DFT results

compound & case & theory & remark & energy change on adsorption of the intact reactant (negative if bound) [eV] & energy of the separated products relative to the separated reactants [eV] & adsorbed product complex energy with respect to the isolated reactants [eV] & desorption energy of the gas-phase product [eV] \\
\hline
hydroxylated (101) face of α-cristobalite (SiO2) bearing 4.9 Q³ silanols per nm² & etch step (*O)3SiH + HCl(g) → (*O)3SiCl + H2(g) (HCl replacing H), 1.63 nm² supercell & HSE06-D3(BJ)//r2SCAN+rVV10 & not checked against measurements & -0.50 & -0.89 & -0.98 & 0.09 \\